Computed values

TASK on r²SCAN geometries predicts that SiGe (space group F-43m) doped with 2.2×10²⁰ cm⁻³ Ga occupying 0.926% of the Si sublattice (ordered alloy, periodic array of neutral dopants, at the undoped r2SCAN lattice, no spin-orbit coupling) (remark: not checked against measurements) has an E_VBM − EF of the pure host at equal hole concentration with a homogeneous compensating background charge of 0.153 eV.

rev-vdW-DF2 gives Ti(NH2)(HI)I3 on N/Ti-terminated TiN(100) (remark: a pose with a barely broken bond is lower; some starts fell apart, so it may be short-lived) an adsorbate Ti–N bond length of 2.04 Å and an adsorbate N–H bond length of 1.03 Å.

HSE06 gives Mo_i in Si (silicon) (charge +1, spin 1/2, about C3v symmetry, nucleus: Mo with 10 Si at 2.43 to 2.80 Å, part of the defect and with the most spin) (remark: sensitive to the k-mesh) a Voronoi spin population of the atom of 0.467 electrons, a local s-channel spin population (PAW-sphere projection) of 0.002 electrons and a d-orbital spin population in the atom's PAW sphere of 0.370 electrons.

r²SCAN+rVV10 gives the reaction B2H6 → B2H5* + H* on pristine Ge(100) with tilted dimers in a p(2×2) arrangement (1.28 nm² cell) (remark: other bonds change too) a B–Ge bond length of the newly formed bond in the product of 2.06 Å and a H–Ge bond length of the newly formed bond in the product of 1.54 Å.

r2SCAN predicts that an O atom (bonded to 2 Ga and 1 Zn; 3.37 Å from the defect) at interstitial H (charge -1; as a hydroxyl; nearest metals Ga at 2.4 Å, Zn at 2.4 Å, Ga at 2.7 Å, Ga at 2.9 Å and Ga at 2.9 Å) in amorphous GaZnO_x (Ga/Zn = 2/1) (remark: not checked against measurements; a learned potential made the glass; metals trap two of the electrons, and in HSE06 such forms are almost never as stable as charge +1; includes a lasting rearrangement of the glass; without the cell's charged background, about 0.2 eV higher per unit of positive charge; with the core hole its sign may differ) has an initial-state chemical shift of the O 1s binding energy from its mean in the defect-free film of 0.38 eV and an O 1s BE shift (initial state only, same atom, defective minus pristine) of 0.52 eV.

PBEsol at r²SCAN's lattice gives the C_Si–N_C pair in 4H-silicon carbide (4H polytype, charge +1, Cs symmetry) an average distance between the defect C atom and 3 neighboring C atoms of 1.524 Å and a ⟨d(N–Si)⟩ over 3 Si neighbors of the defect N of 1.786 Å.

RPBE ΔSCF on r²SCAN+rVV10 geometries gives an I atom (bonded to Hf, and to Mo of the surface) of intact adsorbed HfI4 on bare Mo(110) (coverage 0.89 per nm²) (remark: not checked against measurements; partly dissociated, with a bond stretched by over 18%) an I 3d5/2 CLS vs. Hf-bonded I in gas-phase HfI4 (WF of the adsorbate-free surface added) of -1.76 eV.

r²SCAN with semicore states gives a Ga atom (bonded to 4 O at 1.79 to 1.90 Å) (the lower in coupling of 2 such) in amorphous oxide with a metal composition of In:Ga:Zn = 3:2:1 (defect-free, quenched sample 1) (remark: such values missed their lab check; a learned potential made the glass) a C_Q(⁷¹Ga) of -20.6 MHz.

B3LYP-D4/C-PCM gives the second transition state in the aqueous cleavage of the Si-Si bond of SiH2(OH)-SiH2OH (a cluster model of silicon) by OH⁻ (3 further explicit waters, etchant at 1 mol/L, associative path; at this point: Si-Si breaks) a distance between the central Si and the leaving Si of 2.886 Å and an imaginary frequency magnitude of 133 cm⁻¹.

B2GP-PLYP-D3(BJ)//ωB97X-D3(BJ) gives the C⁻ + Br channel of DEA to gaseous CBr (remark: not checked against measurements) a minimum energy thermochemically required for the reaction at 0 K of 2.10 eV.

LAK on r²SCAN geometries predicts that ZnO (P63mc) at a doping level of 1.2×10²¹ cm⁻³ (2.78% substitution of Zn by Ga) (periodic array of neutral dopants, at the undoped r2SCAN lattice, no spin-orbit coupling) (remark: not checked against measurements) has a Fermi level relative to the conduction band minimum in the rigid-band model of the undoped host with the same number of electrons of 1.181 eV and a DOS at the Fermi level in the rigid-band approximation (undoped host, same electron density) of 2e+21 per eV per cm³.

LAK on r²SCAN geometries predicts that a Ga atom (bonded to 6 O; 3.96 Å from the defect) at interstitial H (charge -1; as H on metal; nearest metals In at 1.8 Å, In at 2.2 Å, Ga at 2.3 Å, In at 2.6 Å and Ga at 3.5 Å) in amorphous InGaO_x (In/Ga = 2/1) (remark: such values missed their lab check; a learned potential made the glass; usually not the lowest form at this charge) has a C_Q(⁷¹Ga) of -17.3 MHz.